Simulation summary

Calculations on Li_Al in AlN (charge +1, spin 3/2, about C3v symmetry, nucleus: Al with 4 N at 1.87 to 1.91 Å, 3.14 Å from the atom with the most spin, mean of 3 alike) with DD-PBE0 on HSE06 geometries yield a quadrupole coupling eQVzz/h of ²⁷Al of -2.52 MHz and a net spin on the atom (in its Voronoi cell) of -0.001 electrons.
With HSE06, we obtain for Y_Al-C_Al in corundum (Al2O3) (charge +2, spin 1/2, about C1 symmetry, nucleus: Al with 6 O at 1.82 to 2.00 Å, 1.82 Å from the atom with the most spin) a quadrupole coupling eQVzz/h of ²⁷Al of -4.33 MHz, a field-gradient asymmetry η of 0.78, a net spin on the atom (in its Voronoi cell) of -0.007 electrons, a net s spin on the atom (in its PAW sphere) of -0.003 electrons and a net p spin on the atom (in its PAW sphere) of -0.004 electrons.